{"compound": "NaCl-type InAs", "method": "MS0", "DOS near EF (about ±0.2 eV) [states/eV per atom]": 0.547, "Fermi-surface average of vF [10⁵ m/s]": 8.728}
{"compound": "V5Te4", "space_group": "I4/m", "method": "BEEF-vdW", "remark": "doubtful", "DOS near EF (about ±0.2 eV) [states/eV per atom]": 0.722, "DOS spin polarization near EF [%]": 39.84, "highest spin moment of any atom [μB]": 2.165}
{"compound": "Ta2Ni7", "space_group": "C2/m", "method": "PBEsol", "DOS near EF (about ±0.2 eV) [states/eV per atom]": 0.696}
{"compound": "Mo3As", "space_group": "#223", "system": "lattice fixed to that of Cr3As", "method": "SOGGA", "DOS near EF (about ±0.2 eV) [states/eV per atom]": 0.454}
{"compound": "Cu3Zr4", "space_group": "#139", "method": "SOGGA", "DOS near EF (about ±0.2 eV) [states/eV per atom]": 0.625}
{"compound": "Ta4RuFe3", "space_group": "P4/mmm", "method": "r2SCAN+rVV10", "DOS near EF (about ±0.2 eV) [states/eV per atom]": 0.585, "DOS spin polarization near EF [%]": 52.80, "highest spin moment of any atom [μB]": 1.822}
{"compound": "CsCl-type YMg", "method": "HSE12+SOC", "DOS near EF (about ±0.2 eV) [states/eV per atom]": 0.854, "Fermi-surface average of vF [10⁵ m/s]": 4.370, "Voigt–Reuss–Hill shear modulus [GPa]": 27.93, "E_Hill [GPa]": 69.50, "stiffness matrix element C11 [GPa]": 61.42, "stiffness matrix element C12 [GPa]": 37.15, "experimental value": "shear modulus 26.8 GPa (Voigt average from measured stiffnesses), C11 53.3 GPa, C12 36.4 GPa"}
{"compound": "ZnFe4Ti", "space_group": "#216", "system": "+1.6% (110) biaxial strain", "method": "PBEsol", "remark": "doubtful", "DOS near EF (about ±0.2 eV) [states/eV per atom]": 0.635, "DOS spin polarization near EF [%]": 8.73, "highest spin moment of any atom [μB]": 1.630, "E_strain [meV per atom]": 6.259, "average in-plane stress (σxx + σyy)/2 (tensile > 0) [GPa]": 5.569}